First-principles data

When MgPdF$_{6}$ (11$\bar{2}$0) [R$\bar{3}$] with a GeO$_{2}$ (100) [P4$_{2}$/mnm] overlayer is calculated with r2SCAN+rVV10 with HSE06 band edges, the valence-band edge of the film above that of the substrate is 1.42 eV and the conduction-band edge of the film above that of the substrate is 0.932 eV.

When InGaO$_{3}$ (0001) [P6$_{3}$/mmc] with a GaN (0001)A [P6$_{3}$mc] overlayer is calculated with r2SCAN+rVV10 with HSE06 band edges, the valence-band edge of the film above that of the substrate is 0.489 eV and the conduction-band edge of the film above that of the substrate is 0.391 eV.

We ran r2SCAN+rVV10 with HSE06 band edges on InP (110) [F$\bar{4}$3m] with an InBr (010) [Cmcm] overlayer and found that its valence-band edge of the film above that of the substrate is 0.441 eV and its conduction-band edge of the film above that of the substrate is 0.365 eV.

When BaO (100) [Fm$\bar{3}$m] with a BaSiO$_{3}$ (001) [P2$_{1}$2$_{1}$2$_{1}$] overlayer is calculated with r2SCAN+rVV10 with HSE06 band edges, the valence-band edge of the film above that of the substrate is -2.09 eV and the conduction-band edge of the film above that of the substrate is 1.14 eV.

When Fd-3m ZnGa2O4(111) on Pn-3m Cu2O(111), fit 2 is calculated with r2SCAN+rVV10 with HSE06 band edges, the valence-band edge of the film above that of the substrate is -1.57 eV and the conduction-band edge of the film above that of the substrate is 0.901 eV.

When P213 ZrOS(100) on Cmce LaOS(201) is calculated with r2SCAN+rVV10 with HSE06 band edges, the valence-band edge of the film above that of the substrate is -1.64 eV and the conduction-band edge of the film above that of the substrate is -0.674 eV.

When Gd$_{3}$BiO$_{3}$ (100) [C2/m] with a LaCuOS (001) [P4/nmm] overlayer, lattice match 2 is calculated with r2SCAN+rVV10 with HSE06 band edges (remark: 4f levels left out), the valence-band edge of the film above that of the substrate is -2.57 eV and the conduction-band edge of the film above that of the substrate is -0.337 eV.

When CdSnAs$_{2}$ (100) [I$\bar{4}$2d] with a CuGaO$_{2}$ (01$\bar{1}$2) [R$\bar{3}$m] overlayer is calculated with r2SCAN+rVV10 with HSE06 band edges, the valence-band edge of the film above that of the substrate is -0.895 eV and the conduction-band edge of the film above that of the substrate is 1.35 eV.

We ran r2SCAN+rVV10 with HSE06 band edges on CuInS$_{2}$ (110) [I$\bar{4}$2d] with a SrAu$_{2}$O$_{4}$ (110) [I4$_{1}$/a] overlayer and found that its valence-band edge of the film above that of the substrate is -0.751 eV and its conduction-band edge of the film above that of the substrate is 1.19 eV.

We ran r2SCAN+rVV10 with HSE06 band edges on BaTiO$_{3}$ (110) [P4mm] with a Bi$_{2}$GeO$_{5}$ (110) [Cmc2$_{1}$] overlayer and found that its valence-band edge of the film above that of the substrate is 0.757 eV and its conduction-band edge of the film above that of the substrate is 1.00 eV.

We ran r2SCAN+rVV10 with HSE06 band edges on AlSb (110) [F$\bar{4}$3m] with a ZnSe$_{2}$ (110) [Pa$\bar{3}$] overlayer, lattice match 2 and found that its valence-band edge of the film above that of the substrate is -0.533 eV and its conduction-band edge of the film above that of the substrate is -0.435 eV.

When Na$_{2}$PtO$_{2}$ (001) [Immm] with an AlN (11$\bar{2}$0) [P6$_{3}$mc] overlayer, lattice match 3 is calculated with r2SCAN+rVV10 with HSE06 band edges, the valence-band edge of the film above that of the substrate is -0.651 eV and the conduction-band edge of the film above that of the substrate is 1.80 eV.

When BaSe$_{3}$ (101) [P$\bar{4}$2$_{1}$m] with a BaMg$_{2}$P$_{2}$ (0001) [P$\bar{3}$m1] overlayer is calculated with r2SCAN+rVV10 with HSE06 band edges, the valence-band edge of the film above that of the substrate is 1.03 eV and the conduction-band edge of the film above that of the substrate is 0.929 eV.

When HgCdO$_{2}$ (100) [C2/m] with a CuAlS$_{2}$ (101) [I$\bar{4}$2d] overlayer is calculated with r2SCAN+rVV10 with HSE06 band edges, the valence-band edge of the film above that of the substrate is 1.00 eV and the conduction-band edge of the film above that of the substrate is 2.29 eV.

We ran r2SCAN+rVV10 with HSE06 band edges on TiO$_{2}$ (110) [P4$_{2}$/mnm] with a HfO$_{2}$ (100) [P4$_{2}$/nmc] overlayer and found that its valence-band edge of the film above that of the substrate is -0.460 eV and its conduction-band edge of the film above that of the substrate is 2.47 eV.

When SrCO$_{3}$ (100) [Pnma] with a CaCO$_{3}$ (10$\bar{1}$4) [R$\bar{3}$c] overlayer is calculated with r2SCAN+rVV10 with HSE06 band edges, the valence-band edge of the film above that of the substrate is 0.155 eV and the conduction-band edge of the film above that of the substrate is 0.885 eV.

We ran r2SCAN+rVV10 with HSE06 band edges on RuAs$_{2}$ (010) [Pnnm] with a MgCl$_{2}$ (0001) [P$\bar{3}$m1] overlayer, lattice match 2 and found that its valence-band edge of the film above that of the substrate is -3.20 eV and its conduction-band edge of the film above that of the substrate is 2.81 eV.

We ran r2SCAN+rVV10 with HSE06 band edges on AlSb (110) [F$\bar{4}$3m] with a MgO (100) [Fm$\bar{3}$m] overlayer and found that its valence-band edge of the film above that of the substrate is -3.38 eV and its conduction-band edge of the film above that of the substrate is 1.76 eV.

We ran r2SCAN+rVV10 with HSE06 band edges on ZnSe (100) [F$\bar{4}$3m] with a KI (100) [Fm$\bar{3}$m] overlayer, lattice match 2 and found that its valence-band edge of the film above that of the substrate is -1.15 eV and its conduction-band edge of the film above that of the substrate is 1.22 eV.

When GeO$_{2}$ (110) [P4$_{2}$/mnm] with a LaYO$_{3}$ (001) [Pnma] overlayer, lattice match 2 is calculated with r2SCAN+rVV10 with HSE06 band edges, the valence-band edge of the film above that of the substrate is -0.135 eV and the conduction-band edge of the film above that of the substrate is 2.47 eV.

We ran r2SCAN+rVV10 with HSE06 band edges on rhombohedral BaSnF₆(011̄2) with a monoclinic As₂Se₃(010) overlayer and found that its valence-band edge of the film above that of the substrate is 5.26 eV and its conduction-band edge of the film above that of the substrate is -0.523 eV.

We ran r2SCAN+rVV10 with HSE06 band edges on SrCO$_{3}$ (100) [Pnma] with a MgSiAs$_{2}$ (110) [I$\bar{4}$2d] overlayer and found that its valence-band edge of the film above that of the substrate is 2.85 eV and its conduction-band edge of the film above that of the substrate is -1.80 eV.

When GdInO$_{3}$ (10$\bar{1}$0) [P6$_{3}$cm] with a LaP (100) [Fm$\bar{3}$m] overlayer is calculated with r2SCAN+rVV10 with HSE06 band edges (remark: 4f levels left out), the valence-band edge of the film above that of the substrate is 2.86 eV and the conduction-band edge of the film above that of the substrate is -0.603 eV.

When AlGaN$_{2}$ (100) [Pmc2$_{1}$] [wurtzite (11-20)] with a La$_{2}$O$_{3}$ (01$\bar{1}$1) [P$\bar{3}$m1] overlayer is calculated with r2SCAN+rVV10 with HSE06 band edges, the valence-band edge of the film above that of the substrate is -1.06 eV and the conduction-band edge of the film above that of the substrate is -0.170 eV.

We ran r2SCAN+rVV10 with HSE06 band edges on GeSb$_{2}$Te$_{4}$ (0001) [R$\bar{3}$m] with a CaCd$_{2}$Sb$_{2}$ (0001) [P$\bar{3}$m1] overlayer and found that its valence-band edge of the film above that of the substrate is 0.510 eV and its conduction-band edge of the film above that of the substrate is 0.862 eV.

When ZnS (110) [F$\bar{4}$3m] with a GdAlO$_{3}$ (001) [Pnma] overlayer is calculated with r2SCAN+rVV10 with HSE06 band edges (remark: 4f levels left out), the valence-band edge of the film above that of the substrate is -1.83 eV and the conduction-band edge of the film above that of the substrate is 1.61 eV.

When LiAlGe (110) [F$\bar{4}$3m] with a Li$_{2}$Se (110) [Fm$\bar{3}$m] overlayer is calculated with r2SCAN+rVV10 with HSE06 band edges, the valence-band edge of the film above that of the substrate is -2.94 eV and the conduction-band edge of the film above that of the substrate is 0.412 eV.

We ran r2SCAN+rVV10 with HSE06 band edges on P-1 Nb2Se9(010) on C2/m Ga2O3(100) and found that its valence-band edge of the film above that of the substrate is 1.84 eV and its conduction-band edge of the film above that of the substrate is -0.835 eV.

When CsBr (110) [Pm$\bar{3}$m] with a Te (10$\bar{1}$0) [P3$_{1}$21] overlayer is calculated with r2SCAN+rVV10 with HSE06 band edges, the valence-band edge of the film above that of the substrate is 1.95 eV and the conduction-band edge of the film above that of the substrate is -3.20 eV.

When GeO$_{2}$ (10$\bar{1}$1) [P3$_{1}$21] with a BN (110) [F$\bar{4}$3m] overlayer is calculated with r2SCAN+rVV10 with HSE06 band edges, the valence-band edge of the film above that of the substrate is 1.54 eV and the conduction-band edge of the film above that of the substrate is 1.90 eV.

We ran r2SCAN+rVV10 with HSE06 band edges on InP (111)B [F$\bar{4}$3m] with a SrCaSi (001) [Pnma] overlayer and found that its valence-band edge of the film above that of the substrate is 0.756 eV and its conduction-band edge of the film above that of the substrate is 0.215 eV.

When Pm-3m KMnF3(100) on Fd-3m Si(100) is calculated with r2SCAN+rVV10 with HSE06 band edges, the valence-band edge of the film above that of the substrate is -2.45 eV and the conduction-band edge of the film above that of the substrate is 1.51 eV.